First-principles data

ScF3(100) at its fivefold site, reaction Sc* + 3 F* + 3 iPrOH(g) → Sc vacancy + Sc(OiPr)3(g) + 3 HF(g) at a top Sc atom (originally bonded to 5 F), 1.62 nm² cell; r²SCAN+rVV10 (remark: this method missed its lab check on which materials etch; includes a rearrangement of the surface; the vacancy's form may be peculiar to r2SCAN+rVV10); energy of the overall reaction per atom removed: 7.02 eV
β-ZrF4(100) with one added ZrF4 unit, reaction Zr* + 4 F* + NH3(g) → ZrF3(NH2)(g) + HF(g) at the added Zr atom (originally bonded to 6 F), 1.54 nm² cell; rev-vdW-DF2//r²SCAN+rVV10 (remark: r2SCAN+rVV10 missed its lab check on which materials etch); energy of the overall reaction per atom removed: 2.56 eV
β-PbF2 (111) facet, reaction Pb* + 2 F* + SiCl4(g) → Pb vacancy + PbFCl(g) + SiFCl3(g) at a top Pb atom (originally bonded to 7 F), 1.35 nm² cell; rev-vdW-DF2//r²SCAN+rVV10 (remark: r2SCAN+rVV10 missed its lab check on which materials etch; may include a rearrangement of the surface; the vacancy's form may be peculiar to r2SCAN+rVV10); energy of the overall reaction per atom removed: 2.47 eV
CdF2 (bulk) in Fm-3m, etch reaction CdF2(s) + 2 HBr(g) → CdBr2(g) + 2 HF(g); rev-vdW-DF2//r²SCAN+rVV10 (remark: only r2SCAN+rVV10 has a lab check's verdict); energy of the overall reaction per atom removed: 0.51 eV
α-AlF3 (01-12) surface with one additional AlF3 unit on it, reaction Al* + 3 F* + 3 CH3COOH(g) → Al(CH3COO)3(g) + 3 HF(g) at the added Al atom (originally bonded to 5 F), 1.92 nm² cell; ωB97M-V//r²SCAN+rVV10 (remark: r2SCAN+rVV10 missed its lab check on which materials etch); energy of the overall reaction per atom removed: 2.89 eV
sixfold-coordinated site on GaF3(01-12), reaction Ga* + 3 F* + 2 CH3OH(g) → Ga vacancy + GaF(OCH3)2(g) + 2 HF(g) at a top Ga atom (originally bonded to 6 F), 2.01 nm² cell; rev-vdW-DF2//r²SCAN+rVV10 (remark: r2SCAN+rVV10 missed its lab check on which materials etch); energy of the overall reaction per atom removed: 4.04 eV
fluorinated monoclinic ZrO2(-111), with 18.0 F per nm², reaction Zr* + 4 F* + 2 CH3COOH(g) → Zr vacancy + ZrF2(CH3COO)2(g) + 2 HF(g) at a top Zr atom (originally bonded to 6 F; already out on the surface, 6.4 Å from its lattice site), in a rebuilt form of the surface, 1.33 nm² cell; HSE06-D3(BJ)//r²SCAN+rVV10 (remark: r2SCAN+rVV10 missed its lab check on which materials etch; the surface has many rebuilt forms, and lower ones may exist; the surface is metastable, as it has a lower form); energy of the overall reaction per atom removed: 2.67 eV
fluorinated rutile SnO2(110) slab with 9.3 surface F per nm², reaction Sn* + 4 F* + C2H6(g) → Sn vacancy + SnF3(C2H5)(g) + HF(g) at a top Sn atom (originally bonded to 5 O and 1 F), 1.29 nm² cell; r²SCAN+rVV10 (remark: this method missed its lab check on which materials etch; sensitive to the slab's thickness); energy of the overall reaction per atom removed: 6.26 eV
CuCl (bulk) in F-43m, etch reaction CuCl(s) + CO(g) → CuCl(CO)(g); r²SCAN+rVV10; energy of the overall reaction per atom removed: 0.31 eV
LaCl3 (bulk) in P63/m, etch reaction LaCl3(s) + iPrOH(g) → LaCl2(OiPr)(g) + HCl(g); RPBE//r²SCAN+rVV10 (remark: only r2SCAN+rVV10 has a lab check's verdict); energy of the overall reaction per atom removed: 1.91 eV
HfF4(-111) facet, reaction Hf* + 4 F* + Hhfac(g) → Hf vacancy + HfF3(hfac)(g) + HF(g) at a top Hf atom (originally bonded to 6 F), 1.78 nm² cell; HSE06-D3(BJ)//r²SCAN+rVV10 (remark: r2SCAN+rVV10 missed its lab check on which materials etch); energy of the overall reaction per atom removed: 2.68 eV
HfF4 (bulk) in C2/c, etch reaction HfF4(s) + 2 N2H4(g) → HfF4(N2H4)2(g); r²SCAN+rVV10; energy of the overall reaction per atom removed: 0.36 eV
NiF2(110) facet, reaction Ni* + 2 F* + Zn(C2H5)2(g) → Ni vacancy + NiF(C2H5)(g) + ZnF(C2H5)(g) at a top Ni atom (originally bonded to 5 F), 1.20 nm² cell; RPBE//r²SCAN+rVV10 (remark: r2SCAN+rVV10 missed its lab check on which materials etch; another spin state is close in energy); energy of the overall reaction per atom removed: 2.30 eV
CrF3(01-12) slab at its fivefold-coordinated site, reaction Cr* + 3 F* + 2 Al(CH3)3(g) → Cr vacancy + CrF(CH3)2(g) + 2 AlF(CH3)2(g) at a top Cr atom (originally bonded to 5 F), 1.27 nm² cell; r²SCAN+rVV10 (remark: this method missed its lab check on which materials etch; includes a rearrangement of the surface); energy of the overall reaction per atom removed: 5.06 eV
MgF2(110) facet, reaction Mg* + 2 F* + NH3(g) → Mg vacancy + MgF(NH2)(g) + HF(g) at a top Mg atom (originally bonded to 5 F), 1.58 nm² cell; ωB97M-V//r²SCAN+rVV10 (remark: r2SCAN+rVV10 missed its lab check on which materials etch); energy of the overall reaction per atom removed: 7.22 eV
MnCl2 (bulk) in R-3m, etch reaction MnCl2(s) + THF(g) → MnCl2(THF)(g); HSE06-D3(BJ)//r²SCAN+rVV10 (remark: only r2SCAN+rVV10 has a lab check's verdict); energy of the overall reaction per atom removed: 1.41 eV